1. KYSeS (C2/m): HISS (remark: doubtful: it includes the strain energy of another functional's geometry) energy of mixing ΔE_mix (reference states: KYS₂ and KYSe₂, both in space group P-3m1) 7.188 meV/atom